DFT results

At the r2SCAN+rVV10 level, the (100) surface of K2SnBr6 (P4/mnc) (ending in half a plane of Br over half a plane of Br and K2SnBr2) shows a filled surface-state level above E_v of 0.25 eV and a tensile surface stress τ averaged over in-plane directions of 0.0 N/m.